{"formula": "ordered Hg₀.₅Zn₀.₅Se", "sg": "R3m", "xc": "PET-OMAD-S (machine-learned potential)", "wavenumber of the lowest-lying optical phonon at the Brillouin zone centre (negative if imaginary) [cm⁻¹]": 31.30}
{"formula": "Mg₄TiN₄", "sg": "P4̄3m", "xc": "PBEsol", "wavenumber of the lowest-lying optical phonon at the Brillouin zone centre (negative if imaginary) [cm⁻¹]": 199.0, "average high-frequency dielectric constant": 6.306, "directionally averaged long-wavelength refractive index": 2.511, "Δn (n_e − n_o)": 0.000}
{"formula": "tantalum monophosphide", "sg": "P6̄m2", "xc": "PBEsol", "wavenumber of the lowest-lying optical phonon at the Brillouin zone centre (negative if imaginary) [cm⁻¹]": 346.9}
{"formula": "GeSi₂", "sg": "I4̄m2", "case": "(001) in-plane biaxial strain of +1%", "xc": "Tersoff (force field)", "wavenumber of the lowest-lying optical phonon at the Brillouin zone centre (negative if imaginary) [cm⁻¹]": 148.4}
{"formula": "YPd₂Si₂", "sg": "I4/mmm", "xc": "PET-OMAD-S (machine-learned potential)", "wavenumber of the lowest-lying optical phonon at the Brillouin zone centre (negative if imaginary) [cm⁻¹]": 107.6}
{"formula": "Cd₂AsCl", "sg": "P3m1", "case": "at 1.5 gigapascals", "xc": "PBEsol", "wavenumber of the lowest-lying optical phonon at the Brillouin zone centre (negative if imaginary) [cm⁻¹]": 25.85}
{"formula": "LiNbO3-type magnesium metasilicate", "xc": "rigid-ion Morse (force field)", "wavenumber of the lowest-lying optical phonon at the Brillouin zone centre (negative if imaginary) [cm⁻¹]": 199.9}
{"formula": "A15 trivanadium silicide", "xc": "LDA", "wavenumber of the lowest-lying optical phonon at the Brillouin zone centre (negative if imaginary) [cm⁻¹]": 146.1}
{"formula": "cubic barium titanium oxide", "case": "(001) in-plane biaxial strain of -1.5%", "xc": "PBEsol", "wavenumber of the lowest-lying optical phonon at the Brillouin zone centre (negative if imaginary) [cm⁻¹]": -231.4}
{"formula": "SnO2", "sg": "P6222", "expt.": "SnO2 (cassiterite, P42/mnm): size of the birefringence = 0.098 (at 589 nm); SnO2 (rutile, P42/mnm): electronic permittivity = 4, refractive index = 2.006", "xc": "r2SCAN+D3(BJ)", "wavenumber of the lowest-lying optical phonon at the Brillouin zone centre (negative if imaginary) [cm⁻¹]": -95.27, "average high-frequency dielectric constant": 2.767, "directionally averaged long-wavelength refractive index": 1.663, "Δn (n_e − n_o)": 0.018}
{"formula": "ordered Hg₀.₅Zn₀.₅S", "sg": "P3m1", "case": "same cell size and shape as HgZnSe₂", "xc": "SevenNet-l3i5 (machine-learned potential)", "wavenumber of the lowest-lying optical phonon at the Brillouin zone centre (negative if imaginary) [cm⁻¹]": 45.89}
{"formula": "Zr₂VC", "sg": "P6₃/mmc", "xc": "PET-OMat-S (machine-learned potential)", "wavenumber of the lowest-lying optical phonon at the Brillouin zone centre (negative if imaginary) [cm⁻¹]": 42.32}
{"formula": "zincblende zinc(II) sulfide", "case": "ε_biax = +3% in the (001) plane, all other strains zero", "xc": "PBE+D3", "wavenumber of the lowest-lying optical phonon at the Brillouin zone centre (negative if imaginary) [cm⁻¹]": 252.7}
{"formula": "NiB", "sg": "Cmcm", "case": "+1.5% uniaxial strain along [001]", "xc": "PET-MAD-S 1.6 (machine-learned potential)", "wavenumber of the lowest-lying optical phonon at the Brillouin zone centre (negative if imaginary) [cm⁻¹]": 183.9}
{"formula": "In₄GaAlSb₆", "sg": "P3m1", "xc": "r2SCAN", "wavenumber of the lowest-lying optical phonon at the Brillouin zone centre (negative if imaginary) [cm⁻¹]": 24.64}
{"formula": "CeIrAs", "sg": "P6₃/mmc", "xc": "PET-OMat-S (machine-learned potential)", "wavenumber of the lowest-lying optical phonon at the Brillouin zone centre (negative if imaginary) [cm⁻¹]": -28.53}
{"formula": "WSSe", "case": "2D form", "xc": "GFN1-xTB (tight binding)", "wavenumber of the lowest-lying optical phonon at the Brillouin zone centre (negative if imaginary) [cm⁻¹]": 97.40}
{"formula": "Ta2Cu", "sg": "P4/mmm", "xc": "PBE", "wavenumber of the lowest-lying optical phonon at the Brillouin zone centre (negative if imaginary) [cm⁻¹]": 48.76}
{"formula": "AuAg", "sg": "P4/mmm", "xc": "EAM (force field)", "wavenumber of the lowest-lying optical phonon at the Brillouin zone centre (negative if imaginary) [cm⁻¹]": 98.08}
{"formula": "FeNiSi₄", "sg": "R3̄m", "xc": "PET-OMat-S (machine-learned potential)", "wavenumber of the lowest-lying optical phonon at the Brillouin zone centre (negative if imaginary) [cm⁻¹]": 93.73}
{"formula": "ordered GaP₀.₅As₀.₅", "sg": "C2", "xc": "GFN1-xTB (tight binding)", "wavenumber of the lowest-lying optical phonon at the Brillouin zone centre (negative if imaginary) [cm⁻¹]": 66.77}
{"formula": "PtAgCuAl", "sg": "Pmmm", "xc": "PBEsol", "wavenumber of the lowest-lying optical phonon at the Brillouin zone centre (negative if imaginary) [cm⁻¹]": 88.40}
{"formula": "BiSbSTe2", "sg": "R3m", "xc": "PET-MAD-S 1.6+D3(BJ) (machine-learned potential)", "wavenumber of the lowest-lying optical phonon at the Brillouin zone centre (negative if imaginary) [cm⁻¹]": 46.59}
{"formula": "InGaScAlSe₆", "sg": "R3", "xc": "SevenNet-l3i5 (machine-learned potential)", "wavenumber of the lowest-lying optical phonon at the Brillouin zone centre (negative if imaginary) [cm⁻¹]": 43.79}